Computed values

With PBEsol, we obtain for Cd3Zn3S2Se4 (P3m1) (uniaxial strain ∥ [1-100]: -1.6%) a computed lowest direct band-gap energy E_dir of 0.652 eV. Calculations on CaMgAsCl (R-3m) (under 6 GPa pressure) with HSE06+D3 yield a computed lowest direct band-gap energy E_dir of 3.408 eV. Calculations on aluminium tantalate (AlTaO4) (C2/m) with AK13 yield a computed lowest direct band-gap energy E_dir of 4.929 eV. With evGW0@r2SCAN, we obtain for In3Al2As5 (R3m) (uniaxial strain ∥ [0001]: +3%) a computed lowest direct band-gap energy E_dir of 0.822 eV. Calculations on lead(II) sulfide (PbS) (P21/m) with TPSS yield a computed lowest direct band-gap energy E_dir of 1.083 eV. Experimentally, PbS (rocksalt, Fm-3m) has a smallest direct gap of 0.41 eV (300 K). Calculations on AlGa2B2P5 (R3m) (at 1.5 GPa) with PBEsol yield a computed lowest direct band-gap energy E_dir of 1.135 eV. Calculations on Pb2Sn2HgS5 (Cm) (-0.75% biaxial strain in the (010) plane) with HSE06 yield a computed lowest direct band-gap energy E_dir of 1.004 eV, a strain energy of 0.858 meV per atom and a direction-averaged in-plane stress σip (positive for tension) of -0.717 GPa. With HSE06, we obtain for RbLi2CuSe2 (I4mm) a computed lowest direct band-gap energy E_dir of 3.789 eV and a median energy of optical excitations of 6.638 eV. Calculations on Ca8N2Bi2TeSe (Amm2) with HSE06 yield a computed lowest direct band-gap energy E_dir of 1.817 eV. Calculations on SrCd2PbTeSe3 (Pm) with GW (G0W0 from HSE06) yield a computed lowest direct band-gap energy E_dir of 2.474 eV. Calculations on BeCdO2 (I-42d) (-2% uniaxial strain along [100]) with HSE06 yield a computed lowest direct band-gap energy E_dir of 3.021 eV. With HSE06, we obtain for HfTa2O7 (Pa-3) a computed lowest direct band-gap energy E_dir of 5.839 eV. Calculations on Mg6TeS5 (Cm) with LDA yield a computed lowest direct band-gap energy E_dir of 2.280 eV. With HSE06, we obtain for CsBe4P2As (P4/mmm) a computed lowest direct band-gap energy E_dir of 1.570 eV. With HSE06, we obtain for AlIn3P3Sb (Pm) (ε = +2.4% along [100], all other strain components zero) a computed lowest direct band-gap energy E_dir of 0.730 eV, a strain energy of 4.444 meV per atom and a uniaxial stress (tension positive) of 2.257 GPa. Calculations on Ba2HfSe4 (I4/mmm) with HSE06 yield a computed lowest direct band-gap energy E_dir of 1.365 eV.